Calculated properties

formula  space group  case  functional  remark  result
AlBiFe2O6  R3  -  SCAN  -  orientationally averaged effective hole mass (harmonic average) 1.376 m_e; maximum atom-resolved spin moment 3.967 μB
trigonal Pb₃SiSe  P3m1  -  vdW-DF-cx  -  cell volume per atom 29.4 Å^3/atom
RbNbO3  P4mm  -  GW (G0W0 from LDA)  doubtful: the cells may differ in a second way, such as a distortion that only some of them made, so their differences needn't come from the stated change  calculated E_g^dir 4.392 eV
rhombohedral Ge₂SiC  R3m  under 12 GPa pressure  GGA-PBEsol  -  calculated band gap 0.00 eV